| Formula | Space group | System | Theory | Result |
|---|---|---|---|---|
| perovskite BaZrS3 | Pnma | holes | HSE06 with spin–orbit coupling | Seebeck coefficient at 900 K (doping 1e+18 per cm³) 795 μV/K; Seebeck coefficient at 900 K (doping 1e+19 per cm³) 597 μV/K; Seebeck coefficient at 900 K (doping 1e+20 per cm³) 400 μV/K; Seebeck coefficient at 900 K (doping 1e+21 per cm³) 212 μV/K |
| Al$_{2}$Te$_{5}$ | C2/m | n-type conduction | HSE06 with spin–orbit coupling | highest power factor over relaxation time (with a coefficient of at least 100 microvolt per K, 300 K) 4.9 ×10¹⁰ W/(m K² s); highest power factor over relaxation time (with a coefficient of at least 100 microvolt per K, 600 K) 18 ×10¹⁰ W/(m K² s) |